Calculated properties

| formula | case | theory | remark | E_ads before reaction (negative = bound) [eV] | overall reaction energy, from separated reactants to separated products [eV] | E(separated products, best site found) − E(separated reactants) [eV] | reaction energy to the adsorbed product state, referenced to the separated reactants, before desorption [eV] | energy cost of desorbing the gaseous product from the surface [eV] |
|---|---|---|---|---|---|---|---|---|
| α-cristobalite SiO2(101) terminated by 4.9 non-geminal single silanol groups per nm² | reaction O-Co(acac)2* + H2O → O-Co(OH)(acac)* + Hacac (co-reactant's ligand exchange; following O-H* + Co(acac)3 → O-Co(acac)2* + Hacac; the grafted Co is bonded to one O and one OH of the surface), 1.63 nm² cell | HSE06-D3(BJ)//r²SCAN+rVV10 | not checked against measurements; a structure isn't fully relaxed | -0.85 | 1.39 | 1.17 | 0.15 | 1.24 |